chalcopyrite AgAlTe2, under 3 GPa pressure by r2SCAN -> calculated smallest direct gap 1.923 eV [experiment: AgAlTe2 (chalcopyrite, I-42d) at ambient pressure: band gap = 2.27 eV (direct)]
PbCdSe2 (space group P3m1), at 6 GPa by PBEsol -> direction-averaged hole mass mh (harmonic mean) 0.636 m₀
tetragonal S1 Se1 Si1 (space group P4/mbm) by HISS+SOC -> atomic volume 19.3 Å³ per atom
tetragonal Pt1 Ru1 (space group P4/mmm), under +3.38% shear between [001] and [100] by r2SCAN (remark: without LO-TO splitting) -> highest phonon wavenumber at q = 0 (without LO–TO splitting) 213 cm⁻¹